## Ti2CuIn (No. 139)
DFT-PBEsol results
bulk modulus: 125 GPa

## ZnCrF5 (No. 15)
r2SCAN+U results
bulk modulus: 64 GPa